Compound; Symmetry; System; Method; Density of states N(E) averaged over approximately E_F ± 0.2 eV [states/eV per atom]
Al₄N₂AsSb; P3m1, trigonal; 10 GPa; vdW-DF-C09; 0.248